Simulation summary

Task: estimate the optB88-vdW//rev-vdW-DF2 result for C2H2/Al3Sc(111) with mixed Al/Sc termination (remark: the same calculation in rev-vdW-DF2 missed its lab check on binding energies).
Answer: Gibbs adsorption energy within the harmonic approximation at 200 °C and 10 Pa -1.12 eV, Gibbs adsorption energy within the harmonic approximation at 300 °C and 10 Pa -0.87 eV and Gibbs adsorption energy within the harmonic approximation at 400 °C and 10 Pa -0.61 eV

Q: What does rev-vdW-DF2 give for HCHO/Mo(111) (remark: this method missed its lab check on binding energies)?
A: The Gibbs adsorption energy within the harmonic approximation at 200 °C and 10 Pa is -0.93 eV, the Gibbs adsorption energy within the harmonic approximation at 300 °C and 10 Pa is -0.68 eV and the Gibbs adsorption energy within the harmonic approximation at 400 °C and 10 Pa is -0.42 eV.